| Formula | Space group | System | expt. | Functional | n at 589 nm including e–h interaction |
|---|---|---|---|---|---|
| orthorhombic strontium zirconium trioxide | No. 62 | - | - | HSE06+BSE | 2.163 |
| rhombohedral perovskite AlBiO3 | - | +2% biaxial strain in the (10-10) plane, other dimensions held | - | G0W0+BSE | 2.454 |
| trigonal BInN2 | No. 156 | on the lattice of GaBN2 | - | G0W0+BSE | 2.535 |
| Ca2BiNbO6 | C2/m | - | - | HSE06+BSE | 2.627 |
| BaNaSeF | P4/nmm | - | - | HSE06+BSE | 2.256 |
| La2Y3LuO9 | P3m1 | +1.6% biaxial strain in the (10-10) plane, other dimensions held | - | HSE06+BSE | 2.141 |
| Ba3SnO5 | P-43m | - | - | G0W0+BSE | 1.977 |
| Sr2PbH8 | C2/m | on the lattice of Sr2SnH8 | - | G0W0+BSE | 2.241 |
| orthorhombic NO2YZr | No. 24 | - | - | HSE06+BSE | 2.451 |
| cubic Mg3S4Zn | No. 215 | - | - | HSE06+BSE | 2.293 |
| hexagonal Mg2O5Sc2 | No. 194 | -4.5% uniaxial strain along [1-100], other dimensions held | - | HSE06+BSE | 1.969 |
| SrMg4O5 | C2/m | +4.5% biaxial strain in the (001) plane | - | HSE06+BSE | 1.896 |
| monoclinic Al2InN4Sc | No. 12 | - | - | HSE06+BSE | 2.677 |
| Na4Li4HfSnO8 | P-1 | - | - | HSE06+BSE | 1.912 |
| KBiHf2O6 | R3 | - | - | HSE06+BSE | 2.230 |
| orthorhombic strontium hafnium oxide | No. 63 | +2% uniaxial strain along [100], other dimensions held | - | HSE06+BSE | 1.798 |
| cubic aluminium nitride | No. 216 | - | AlN (P63mc): refractive index = 2.15 (at 413.3 nm) | HSE06+BSE | 2.270 |
| rhombohedral Ge3N8Si3 | No. 146 | +1.5% biaxial strain in the (0001) plane, other dimensions held | - | G0W0+BSE | 2.276 |
| orthorhombic Cl4Li2Mg | No. 65 | - | - | HSE06+BSE | 1.857 |
| In6WO12 | R-3 | - | - | G0W0+BSE | 2.265 |
| hexagonal In2Mg2O5 | No. 194 | - | - | HSE06+BSE | 2.094 |
| monoclinic HIOSr | No. 12 | on the lattice of SrHOBr | - | HSE06+BSE | 2.065 |
| tetragonal B2O7Pb2Si | No. 113 | on the lattice of Ca2B2SiO7 | - | HSE06+BSE | 2.241 |
| tetragonal BaCa3S4 | No. 123 | - | - | HSE06+BSE | 2.438 |
| MgZnS2 | P-4m2 | -0.75% biaxial strain in the (001) plane | - | G0W0+BSE | 2.262 |
| orthorhombic lead(II) zirconate | No. 38 | - | PbZrO3 (Pbam): refractive index = 2.16 (at 589 nm, least principal value) | G0W0+BSE | 2.549 |
| tetragonal BrO4Y3 | No. 123 | - | - | HSE06+BSE | 2.085 |
| monoclinic BrHOSr | No. 12 | - | - | HSE06+BSE | 1.858 |
| triclinic AlIn3O12Y4 | No. 2 | - | - | G0W0+BSE | 2.102 |
| monoclinic Cl6Ge2Pb | No. 12 | - | - | HSE06+BSE | 2.215 |
| orthorhombic-I hafnium(IV) oxide | - | +2% uniaxial strain along [100], other dimensions held | unstrained HfO2 (phase not stated): refractive index = 2.122 (at 589 nm) | HSE06+BSE | 2.227 |
| trigonal GaO3Si | No. 162 | - | - | G0W0+BSE | 1.825 |